DFT results

Task: estimate the r²SCAN result for C-site Pd in orthorhombic dimolybdenum carbide (Pbcn) (remark: not checked against measurements).
Answer: solution energy (against bulk Pd and diamond) 5.42 eV